Within isotropic Eliashberg theory in PBEsol, Nb3TcH8 in Pm-3m is found to have a superconducting critical temperature T_c from the isotropic Eliashberg equations of 0.7 K.
ZrCu2Hg in Fm-3m was studied in isotropic Eliashberg theory in PBEsol, where its superconducting critical temperature T_c from the isotropic Eliashberg equations equals 0.0 K.
Within isotropic Eliashberg theory in PBEsol, Zr3CdN in Pm-3m is found to have a superconducting critical temperature T_c from the isotropic Eliashberg equations of 0.3 K.
Within isotropic Eliashberg theory in PBEsol, Ni6GaTe2 in I4mm is found to have a superconducting critical temperature T_c from the isotropic Eliashberg equations of 0.0 K.
Within isotropic Eliashberg theory in r2SCAN, Ba2PtH6 in Fm-3m is found to have a superconducting critical temperature T_c from the isotropic Eliashberg equations of 0.2 K.
Within isotropic Eliashberg theory in PBEsol, Ba2Sr in Cmmm is found to have a superconducting critical temperature T_c from the isotropic Eliashberg equations of 0.0 K.
Within isotropic Eliashberg theory in PBEsol, MgHfSb in I4/mmm is found to have a superconducting critical temperature T_c from the isotropic Eliashberg equations of 0.0 K.
Within isotropic Eliashberg theory in PBEsol, NaSrHg2Sn2 in P-6m2 is found to have a superconducting critical temperature T_c from the isotropic Eliashberg equations of 2.5 K.
Ti2NbGa in Cmcm was studied in isotropic Eliashberg theory in PBEsol, where its superconducting critical temperature T_c from the isotropic Eliashberg equations equals 1.0 K.
Ba5Ga5Bi in P-6m2 was studied in isotropic Eliashberg theory in PBEsol, where its superconducting critical temperature T_c from the isotropic Eliashberg equations equals 0.0 K.
CaLaBe2Si2 in P-3m1 was studied in isotropic Eliashberg theory in PBEsol, where its superconducting critical temperature T_c from the isotropic Eliashberg equations equals 0.2 K.
Within isotropic Eliashberg theory in PBEsol, LaTcRuSi2 in I-4m2 is found to have a superconducting critical temperature T_c from the isotropic Eliashberg equations of 0.6 K.
ThAl2Ge2 in P-3m1 was studied in isotropic Eliashberg theory in r2SCAN, where its superconducting critical temperature T_c from the isotropic Eliashberg equations equals 1.0 K.
Within isotropic Eliashberg theory in PBEsol, LuPb3 in Pm-3m is found to have a superconducting critical temperature T_c from the isotropic Eliashberg equations of 3.9 K.
Li2MgGa in F-43m was studied in isotropic Eliashberg theory in r2SCAN, where its superconducting critical temperature T_c from the isotropic Eliashberg equations equals 0.1 K.
LaPtGa3 in I4mm was studied in isotropic Eliashberg theory in PBEsol, where its superconducting critical temperature T_c from the isotropic Eliashberg equations equals 0.8 K.